According to r2SCAN+U, rhombohedral nickel vanadium chloride NiVCl6 (#146) (remark: the magnetic order is undecided) has a magnetic moment per atom of 0.12 Bohr magnetons per atom.
At the r2SCAN+U level, orthorhombic iron tantalum vanadium oxide FeTaV2O8 (#65) shows a magnetic moment per atom of 0.00 Bohr magnetons per atom.